{"compound": "non-crystalline SiO2 with 4.1 surface OH groups per square nanometer", "system": "reaction Ru(PhEt)(Et-chd) → Ru(PhEt)* + Et-chd (Ru(PhEt)(Et-chd) = (1-ethyl-1,4-cyclohexadiene)(ethylbenzene)ruthenium) at a full inhibitor layer of butylphosphonic acid (bound by BuPO3H2 + OH* → PC4H10O3* + H2O; 3.4 per nm²), A = 1.45 nm² per cell", "method": "HSE06-D3(BJ)//r²SCAN+rVV10", "remark": "not checked against measurements; a spectator ligand has slipped on or left its metal; one patch of a glass that a learned potential made; the slab has a lower form", "overall energy change of reaction from isolated reactants to isolated products [eV]": 3.52}
{"compound": "clean Ru(0001)", "system": "reaction [CH3O3S]* + Hf(NMe2)4 → NMe2* + [CH3O3S]Hf(NMe2)3* (Hf(NMe2)4 = tetrakis(dimethylamido)hafnium) at a full inhibitor layer of methanesulfonic acid (bound by MeSO3H → CH3SO3* + ½ H2; 5.7 per nm²), less one molecule per cell,, A = 1.57 nm² per cell", "method": "optB88-vdW//r²SCAN+rVV10", "remark": "not checked against measurements; a chelated product may be lower", "reaction energy to the adsorbed products, relative to the separated reactants [eV]": -1.59}
{"compound": "AlH(CH3)F(ads) → AlHF(ads) + CH3(ads) on mixed-terminated (Al/Ir) IrAl(110)", "method": "optB88-vdW//rev-vdW-DF2", "remark": "this method puts whole depositions too far uphill; a bond is so stretched that an adsorbate may be little more than its pieces", "reaction energy with each species adsorbed separately [eV]": 0.36}
{"compound": "SiF2CH3* dissociation into SiFCH3* and F* on the Si-terminated C49-TiSi2(021) surface (a < c < b)", "method": "rev-vdW-DF2", "remark": "not checked against measurements", "reaction energy with each species adsorbed separately [eV]": 0.14}
{"compound": "the reaction HCN* → CH* + N* on Rh(111) precovered with 2.0 CN per nm²", "system": "1.01 nm² cell", "method": "optB88-vdW//rev-vdW-DF2", "remark": "not checked against measurements", "reaction energy with each species adsorbed separately [eV]": -0.63}
{"compound": "non-crystalline Ta2O5 with 4.7 surface OH groups per square nanometer", "system": "reaction [C5H7O2]* + Hf(NMe2)4 → NMe2* + [C5H7O2]Hf(NMe2)3* (Hf(NMe2)4 = tetrakis(dimethylamido)hafnium) at a full inhibitor layer of acetylacetone (enol) (bound by Hacac + OH* → C5H7O2* + H2O; 3.1 per nm²), A = 1.27 nm² per cell", "method": "r²SCAN+rVV10", "remark": "not checked against measurements; a product has no bond to the surface, and might desorb; one patch of a glass that a learned potential made; other bonds change too; the slab has a lower form", "reaction energy to the adsorbed products, relative to the separated reactants [eV]": -0.93}
{"compound": "formation of MoCl4* and Cl* from MoCl5* on the Mo/N-terminated β-Mo2N(001) slab", "method": "rev-vdW-DF2", "remark": "this method puts whole depositions too far uphill", "reaction energy with each species adsorbed separately [eV]": -0.90}
{"compound": "reaction Ti(CH3CH(CH3)O)2* → Ti(CH3CH(CH3)O)(CH3C(CH3)O)* + H* on Al-terminated γ-TiAl(110)", "method": "rev-vdW-DF2", "remark": "this method puts whole depositions too far uphill", "reaction energy with each species adsorbed separately [eV]": 0.24}
{"compound": "reaction Ru(tmm)(CO)3* → Ru(CO)3* + tmm* on Al-terminated RuAl(100)", "system": "tmm: trimethylenemethane", "method": "RPBE//rev-vdW-DF2", "remark": "this method puts whole depositions too far uphill", "reaction energy with each species adsorbed separately [eV]": -2.91}
{"compound": "hydroxylated m-ZrO2(-111), bridging OH coverage 4.5 nm⁻²", "system": "reaction O-H* + MoO2Cl2 → O-MoO2Cl* + HCl at a full inhibitor layer of bis(dimethylamino)dimethylsilane (bound by SiMe2(NMe2)2 + H* → SiC4H12N* + C2H7N; 2.3 per nm²), less one molecule per cell,, A = 1.33 nm² per cell", "method": "r²SCAN+rVV10", "remark": "not checked against measurements", "reaction energy to the adsorbed products, relative to the separated reactants [eV]": -2.49, "overall energy change of reaction from isolated reactants to isolated products [eV]": -2.07}
{"compound": "reaction Ti(N(CH3)2)3(Cp)* → Ti(CH3NCH2)(N(CH3)2)2(Cp)* + H* on Al-terminated Al3Ti(110)", "method": "r²SCAN+rVV10//rev-vdW-DF2", "remark": "this method puts whole depositions too far uphill; may include the slab's own magnetism", "reaction energy with each species adsorbed separately [eV]": 0.28}
{"compound": "reaction Me-amd* → CH3NC(CH3)NCH2* + H* on Ni(111)", "system": "Me-amd: N,N'-dimethylacetamidinate", "method": "RPBE//rev-vdW-DF2", "remark": "not checked against measurements", "reaction energy with each species adsorbed separately [eV]": -0.04}